{"formula": "AgTaO3/SrZrO3 (substrate: NdScO3(001))", "xc": "a dielectric-dependent hybrid + SOC", "remark": "this method failed a lab check: barrier for electrons", "electron barrier from the first layer into the second [eV]": 1.55}
{"formula": "GaN/InGaN (In fraction 0.375) (substrate: In0.25Ga0.75N(0001))", "xc": "HSE06 + SOC", "electron barrier from the first layer into the second [eV]": -0.748, "calculated first layer's gap [eV]": 2.83, "calculated second layer's gap [eV]": 1.89}
{"formula": "In0.3125Al0.6875As/GaP0.3125Sb0.6875 on InP(110)", "xc": "HSE06 + SOC", "electron barrier from the first layer into the second [eV]": 0.00414, "hole barrier from the first layer into the second [eV]": -0.804, "calculated first layer's gap [eV]": 1.63}
{"formula": "SrTiO3/SrZr0.5Sn0.5O3 (substrate: GdScO3(001))", "xc": "a dielectric-dependent hybrid + SOC", "remark": "this method failed a lab check: barrier for electrons", "electron barrier from the first layer into the second [eV]": 2.45}
{"formula": "CdTe/Hg0.375Cd0.625Se0.5625Te0.4375 on CdTe(001)", "xc": "HSE06 + SOC", "electron barrier from the first layer into the second [eV]": -0.841, "hole barrier from the first layer into the second [eV]": -0.0100, "calculated first layer's gap [eV]": 1.27, "calculated second layer's gap [eV]": 0.416}
{"formula": "CdSe/MgTe (substrate: Zn0.625Cd0.375Te(001))", "xc": "HSE06 + SOC", "electron barrier from the first layer into the second [eV]": 1.83, "hole barrier from the first layer into the second [eV]": -0.0955, "calculated first layer's gap [eV]": 1.29, "calculated second layer's gap [eV]": 3.02}
{"formula": "CdTe/Zn0.1875Mg0.8125Se0.125Te0.875 (substrate: CdTe(001))", "xc": "HSE06 + SOC", "electron barrier from the first layer into the second [eV]": 0.726, "hole barrier from the first layer into the second [eV]": 0.462, "calculated first layer's gap [eV]": 1.27, "calculated second layer's gap [eV]": 2.45}
{"formula": "AlN/InAlN (In fraction 0.125) (substrate: In0.03Ga0.97N(0001))", "xc": "HSE06 + SOC", "electron barrier from the first layer into the second [eV]": -0.759, "calculated first layer's gap [eV]": 5.01, "calculated second layer's gap [eV]": 4.30}
{"formula": "InGaAs (In fraction 0.375)/AlGaAs (Al fraction 0.1875) (substrate: In0.125Ga0.875As(001))", "xc": "HSE06 + SOC", "electron barrier from the first layer into the second [eV]": 0.438, "hole barrier from the first layer into the second [eV]": 0.184, "calculated first layer's gap [eV]": 0.792, "calculated second layer's gap [eV]": 1.41}
{"formula": "PbTi0.5Ge0.5O3/CaHf0.25Sn0.75O3 (substrate: LSAT(001))", "xc": "a dielectric-dependent hybrid + SOC", "remark": "this method failed a lab check: barrier for electrons", "electron barrier from the first layer into the second [eV]": 1.09}
{"formula": "GaPSb (Sb fraction 0.0625)/AlGaP (Al fraction 0.4375) (substrate: AlAs0.0625P0.9375(001))", "xc": "HSE06 + SOC", "electron barrier from the first layer into the second [eV]": -0.261, "hole barrier from the first layer into the second [eV]": 0.466, "calculated first layer's gap [eV]": 1.97, "calculated second layer's gap [eV]": 2.18}
{"formula": "InAs0.8125Sb0.1875/In0.25Al0.75As0.3125Sb0.6875 on In0.75Al0.25As(001)", "xc": "HSE06 + SOC", "electron barrier from the first layer into the second [eV]": 1.21, "hole barrier from the first layer into the second [eV]": 0.0391, "calculated first layer's gap [eV]": 0.111, "calculated second layer's gap [eV]": 1.36}